## wurtzite gallium(III) nitride (No. 186), platinum incorporated on the gallium sublattice (PtGa), M_tot = 1 μ_B at q = +2, M_tot = 2 μ_B at q = +1
HISS results
remark: this method missed its lab check
(+/2+) CTL above the VBM: 0.56 eV
(+/2+) CTL below the CBM: 3.50 eV